Computed values

ZnAg2Sc (Fm-3m) was studied in PET-MAD-S 1.6 (machine-learned potential), where its Voigt–Reuss–Hill shear modulus equals 19.85 GPa, its VRH Young's modulus equals 55.49 GPa, its c11 equals 97.83 GPa, its c12 equals 86.94 GPa, its c44 equals 43.43 GPa and its Voigt-Reuss-Hill Poisson ratio ν_VRH equals 0.398.
Within GGA-PBEsol, BAl2P2As (P3m1) (remark: doubtful) is found to have a CBM effective mass of 0.31 m_0.
In7P3AsSb3 (Imm2) was studied in r²SCAN, where its electronic density of states near the Fermi level (within about 0.4 eV) equals 0.451 states/eV per atom.
Within GGA-PBEsol, MoTiNb2 (P4/mmm) is found to have an electronic density of states near the Fermi level (within about 0.2 eV) of 1.346 states/eV per atom and a ⟨vF⟩ of 3.986 10⁵ m/s.
Co2VTa3 (Fmm2) (+1% uniaxial strain along [001]) was studied in r²SCAN, where its longest Co bond length in the first coordination shell equals 2.585 Å and its mean strain normal to the load axis equals -0.391 %.
Within HSE, WNb7 (I4/mmm) is found to have a bulk modulus of 198 GPa.
Within r²SCAN, Ga2InAg3Se6 (C2/m) (+4.5% uniaxial strain along [100]) is found to have a calculated VBM–CBM gap of 0.0 eV.
In experiments on HfN (cubic, Fm-3m), the shear modulus is 202 GPa. In experiments on HfN (fcc, Fm-3m), the Young's modulus is 530 GPa. hafnium mononitride (HfN) (P6_3/mmc) (started as P63/mmc) was studied in r²SCAN, where its electronic density of states near the Fermi level (within about 0.2 eV) equals 0.252 states/eV per atom, its Voigt–Reuss–Hill shear modulus equals 167.2 GPa, its VRH Young's modulus equals 417.6 GPa, its c11 equals 548.2 GPa, its c12 equals 155.7 GPa and its c13 equals 125.6 GPa.
Within GGA-PBEsol, Fe6C3N2 (R-3m) is found to have a volume of 9 Å^3/atom.
Y5CsS8 (C2/m) (-1.2% biaxial strain in the (001) plane) was studied in r²SCAN, where its longest Cs bond length in the first coordination shell equals 4.159 Å and its strain along the (001) plane normal equals 0.913 %.
Within GGA-PBEsol, Fe2Co7Pt3 (Cm) (-3% biaxial strain in the (001) plane, other dimensions held) is found to have a calculated VBM–CBM gap of 0.0 eV.
Within r²SCAN, monoclinic BaBiO3 (C2/m) (+1.5% biaxial strain in the (001) plane) is found to have a longest Ba bond length in the first coordination shell of 2.860 Å and a strain along the (001) plane normal of -1.360 %.
RuSrBa2S6 (I4/m) (at 4.5 GPa) was studied in GGA-PBEsol, where its volume equals 23 Å^3/atom.
Within MACE-MPA-0 (machine-learned potential), CrV4 (R-3m) (-2% uniaxial strain along [0001]) is found to have a volume of 13 Å^3/atom.
Within PET-OMat-S (machine-learned potential), CoRbO2 (P6_3/mmc) is found to have a volume of 12 Å^3/atom.
ZnCuRhY3Mg3 (P-62c) was studied in r²SCAN, where its electronic density of states near the Fermi level (within about 0.4 eV) equals 0.680 states/eV per atom and its relative energy vs. P-6 ordering equals 16.35 meV atom⁻¹.
Within LDA, delafossite silver aluminum oxide (R-3m) (-1.6% uniaxial strain along [1-100]) is found to have an E_strain of 2.567 meV atom⁻¹ and a uniaxial stress (tension positive) of -4.891 GPa.
Ti2Si2MoC5 (P3m1) (P3m1 order with 12% unlike pairs) was studied in vdW-DF3-opt1, where its electronic density of states near the Fermi level (within about 0.4 eV) equals 0.329 states/eV per atom.
GaCo2Ta (P4/mmm) was studied in WC, where its magnetic moment equals 0.3 μB per atom.
neptunium monobismuthide (NpBi) (Fm-3m) was studied in GGA-PBEsol (remark: doubtful: the cell is unstable against strain in DFT), where its c11 equals 168.3 GPa, its c12 equals 8.28 GPa and its c44 equals -11.46 GPa.
Within GGA-PBEsol, Ni5In (Cmmm) (spins ferromagnetic) is found to have a lattice parameter along the a axis of 3.638 Å, a lattice constant b of 10.72 Å, a c of 3.615 Å, a D_calc of 9.615 g/cc and a mean nearest-neighbour distance of 2.466 Å.
manganese(III) iodide (MnI3) (P6_3/mcm) (spins 90° spiral) was studied in rev-vdW-DF2, where its mean nearest-neighbour distance equals 2.760 Å.
Within MACE-MPA-0 (machine-learned potential), Ca3HfMoO7 (I4mm) is found to have a softest optical mode frequency at q = 0 (negative if unstable) of -120.2 cm⁻¹.
Ni6BBi2 (Fm-3m) (+0.5% uniaxial strain along [110]) was studied in GGA-PBEsol, where its calculated VBM–CBM gap equals 0.0 eV.
Mn3Pt5 (P2/m) (+1% biaxial strain in the (001) plane) was studied in PET-OMat-S (machine-learned potential), where its E_strain equals 2.609 meV atom⁻¹ and its average of the two in-plane principal stresses (tension taken as positive) equals 2.858 GPa.
Ga2Rh3Ca (P6/mmm) was studied in PET-MAD-S 1.6 (machine-learned potential), where its bulk modulus equals 134 GPa.
Within SOGGA, Bi2Pb2S5 (P3m1) (P3m1 order with 21% unlike pairs) (remark: doubtful: it includes the strain energy of another functional's geometry) is found to have an energy relative to the P-3m1 ordering with 29% unlike pairs of 62.83 meV atom⁻¹.
Within HSE, As3Cl14Br (I4/m) is found to have a CBM effective mass of 0.47 m_0.
Within HSE06+D3, Ga2Bi2Te3S3 (Pm) (on the lattice of Bi2In2Te3S3) is found to have a calculated VBM–CBM gap of 0.6 eV.
Within HSE06@PBE, Al5GaP4As2 (Cm) (-1% biaxial strain in the (001) plane) is found to have a calculated VBM–CBM gap of 2.2 eV.
Within SevenNet-0 (machine-learned potential), InRh2Mn (P4/mmm) (+2% biaxial strain in the (001) plane, other dimensions held) is found to have an E_strain of 13.90 meV atom⁻¹ and an average of the two in-plane principal stresses (tension taken as positive) of 6.927 GPa.
Within HSE, strontium nickelate (SrNiO3) (P6_3mc) (-0.75% biaxial strain in the (11-20) plane) is found to have a strain along the (11-20) plane normal of 0.300 %.